Calculated properties

MnSe [P-3m1], -2% biaxial strain in the (0001) plane by rev-vdW-DF2 => net spin moment 0.00 μB/atom
Fe₇Pd₃ [C2/m], spins ferromagnetic by r2SCAN+rVV10 => net spin moment 2.18 μB/atom